DFT results

| formula | space group | case | method | remark | result |
|---|---|---|---|---|---|
| Al2 In1 P3 | P3m1 | -3.6% (0001) biaxial strain | r2SCAN | without LO-TO splitting | ω_max(Γ) 463 cm^-1 |
| Se4 Sn1 W1 | P-6m2 | - | LAK | - | D(E) averaged from about 0.2 eV below to about 0.2 eV above EF 0.230 states/eV per atom |
| Cd1 Hg1 S3 Zn1 | P3m1 | - | PBE | without LO-TO splitting | ω_max(Γ) 306 cm^-1 |
| S4 Sn1 V1 | P2/m | - | PBE+D3(BJ) | - | shortest bond length from V to its first coordination sphere 2.366 Å; longest V–neighbour distance in the first coordination sphere 2.393 Å |
| ordered PbGe0.25Sn0.75 | Cm | - | MACE-MPA-0 (machine-learned potential) | - | modulus of rigidity (Hill average) 7.70 GPa; VRH Young's modulus 21.31 GPa; Poisson's ratio (Voigt–Reuss–Hill average) 0.383; speed of sound (longitudinal, polycrystalline) 2.414 km s⁻¹; vt (polycrystal) 1.050 km s⁻¹; Debye temperature from elastic wave velocities 105.6 K |
| C5 Hf2 Nb1 Ta2 | R-3m | +1% (0001) biaxial strain | PBE | - | average volume per atom 12 Å^3/atom |
| Au1 O2 V1 | R-3m | ferromagnetic (0001) sheets with alternating magnetization | PBE+D3(BJ) | - | average volume per atom 13 Å^3/atom |
| Ge1 Ti1 W1 | P-62m | +1% (11-20) biaxial strain | PBEsol | - | average volume per atom 16 Å^3/atom |